LDA run on Mg2SeCl2 (P-3m1) finished: heat of formation = -1.84 eV per atom
r²SCAN run on Au6Sb3Te2Se (Cm) finished: bulk modulus = 42 GPa
HSE run on fluorite-type In2Au finished: heat of formation = -0.27 eV per atom [observed: formation enthalpy -18 kcal/mol (298.15 K)]
GGA-PBEsol run on scandium niobate (C2/m) finished: electron effective mass m* = 1.00 mₑ
r²SCAN run on ordered Sn0.8Ge0.2Te (I4) finished: electron effective mass m* = 0.19 mₑ
AM05 run on PtGeS2Se (C2/m) finished: calculated smallest direct gap = 0.714 eV
GGA-PBEsol run on V2YLaO8 (I-4m2) finished: ε_s = 12.5
LDA run on MnO2 (Pnnm), at 4.5 GPa finished: minimum optical phonon frequency ω_min at the Γ point (imaginary modes negative) = 200.9 cm^-1
r²SCAN run on Zn4Cd3S7 (R3m) finished: atomic volume = 22.0 Å³ per atom
r²SCAN run on digallium tritelluride (I4_1md) finished: minimum optical phonon frequency ω_min at the Γ point (imaginary modes negative) = 33.58 cm^-1, ⟨ε_∞⟩ = 7.013, directionally averaged long-wavelength refractive index = 2.648
SevenNet-l3i5 (machine-learned potential) run on Au2AgPd3In2 (C222) finished: atomic volume = 17.7 Å³ per atom
GGA-PBEsol run on SnTiCaBaO6 (F-43m) finished: atomic volume = 12.7 Å³ per atom
r²SCAN run on D03 triiron aluminide, biaxially strained by +2.4% in the (111) plane (remark: without LO-TO splitting) finished: highest-frequency Γ mode without LO–TO splitting = 361 cm^-1
r²SCAN run on cesium silver indium chloride double perovskite finished: calculated bandgap = 1.56 eV
GGA-PBEsol run on K3RbSeSO6 (P3m1) (remark: doubtful: the cell and its end members may not have kept one structure) finished: E_mix (ref. K4SeSO6 and Rb4SeSO6, both P3m1) = 20.31 meV/atom
HSE run on Rb2Li2TeSe (Imma), -1% uniaxial strain along [001] finished: atomic volume = 29.6 Å³ per atom
r²SCAN run on strontium metavanadate (C2/m), biaxially strained by +2.4% in the (010) plane (remark: without LO-TO splitting) finished: highest-frequency Γ mode without LO–TO splitting = 948 cm^-1
PET-OMat-S (machine-learned potential) run on In2AsN (P4/mmm), 4 GPa finished: minimum optical phonon frequency ω_min at the Γ point (imaginary modes negative) = -175.4 cm^-1
GGA-PBEsol run on RbRaF6 (Pm-3), -2% uniaxial strain along [001] finished: minimum optical phonon frequency ω_min at the Γ point (imaginary modes negative) = 67.43 cm^-1
HSE run on InSc2Sb (R-3m) (remark: without LO-TO splitting) finished: highest-frequency Γ mode without LO–TO splitting = 235 cm^-1
HSEsol run on Rb2HfCl2I4 (C2/m), +0.5% uniaxial strain along [100] finished: calculated bandgap = 3.25 eV
HSE run on aluminium niobate (F-43m) finished: calculated bandgap = 6.59 eV
PET-MAD-S 1.6 (machine-learned potential) run on NaSnGaF6 (P312) finished: bulk modulus = 57 GPa
r²SCAN run on Fe2Sr2OS2H2 (I4/mmm), at the lattice parameters of Sr2Fe2OS2F2 finished: minimum optical phonon frequency ω_min at the Γ point (imaginary modes negative) = 63.00 cm^-1